[HSE06+SOC] interface of In0.625Ga0.375As0.6875P0.3125 with aluminum arsenide on In0.05Ga0.95As(001): conduction-band edge of AlAs above that of In0.625Ga0.375As0.6875P0.3125 = 0.467 eV, valence-band edge of In0.625Ga0.375As0.6875P0.3125 above that of AlAs = 0.607 eV, calculated band gap E_g of In0.625Ga0.375As0.6875P0.3125 = 0.907 eV, calculated band gap E_g of AlAs = 1.98 eV
[HSE06+SOC] interface of InxGa1−xAs (x = 0.75) with In0.25Al0.6875Ga0.0625As on In0.25Al0.75As(001): valence-band edge of In0.75Ga0.25As above that of In0.25Al0.6875Ga0.0625As = 0.514 eV, calculated band gap E_g of In0.75Ga0.25As = 0.468 eV
[HSE06 with r2SCAN's spin-orbit shift] 2D heterostructure PtSeS/molybdenum ditelluride: calculated band gap E_g of MoTe2 = 1.37 eV, calculated band gap E_g of PtSeS = 2.11 eV
[r2SCAN+rVV10 with HSE06 band edges] neodymium oxide (0001) on top of sodium chloride (100) (remark: 4f levels left out): valence-band edge of Nd2O3 above that of NaCl = 1.08 eV, conduction-band edge of Nd2O3 above that of NaCl = -0.333 eV
[r2SCAN] Hf3PdO8 (P1): magnetization M = 0.00 μ_B/atom
[r2SCAN+rVV10 with HSE06 band edges] Fm-3m BaSe(100) on Pnma Ba3GeO(010): valence-band edge of BaSe above that of Ba3GeO = -2.69 eV, conduction-band edge of BaSe above that of Ba3GeO = -0.606 eV
[r2SCAN] YB3 (Pmc21), partner: Mg(0001): r²SCAN adhesion energy per unit area on magnesium (0001) = 1.65 J/m^2
[r2SCAN+rVV10] antimony(0001)/zinc fluoride (100) (remark: this method failed a lab check: work of separation): W_sep = 0.236 J/m^2
[r2SCAN] ordered ZnTe0.25S0.75 (I-42m): ρ = 4.66 g/cc, E_compound − E_competing phases = 42 meV per atom, E_coh = 2.96 eV per atom
[r2SCAN+rVV10] P-3m1 TiSe2(0001) on Pm-3m ScPt3(111): W_sep = 1.48 J/m^2, shortest interfacial contact distance = 2.50 Å, contact potential difference = 0.703 eV
[r2SCAN] δ-tungsten mononitride (P-6m2): magnetization M = 0.00 μ_B/atom
[r2SCAN+rVV10] rubidium chloride (100)/SiC2N4(100): shortest interfacial contact distance = 2.15 Å, interface dipole Δ = -2.73 eV
[r2SCAN+rVV10 with HSE06 band edges] Fm-3m Li2O(111) on Fm-3m CaS(100): valence-band edge of Li2O above that of CaS = -0.729 eV, conduction-band edge of Li2O above that of CaS = 2.54 eV
[r2SCAN+rVV10] Ti3O(0001)/silicon(111) (remark: this method failed a lab check: work of separation): W_sep = 3.89 J/m^2
[r2SCAN+rVV10 with HSE06 band edges] calcium fluoride (111) on top of Ba3Nb2O8(0001): valence-band edge of CaF2 above that of Ba3Nb2O8 = -2.85 eV, conduction-band edge of CaF2 above that of Ba3Nb2O8 = 0.448 eV
[r2SCAN+rVV10] monolayer InSe on NbSe2: work per unit area to rigidly separate the interface = 0.249 J/m^2, vertical distance between the monolayer and the surface = 3.38 Å, contact work function = 5.80 eV, change in E_vac after adding the 2D layer = -0.207 eV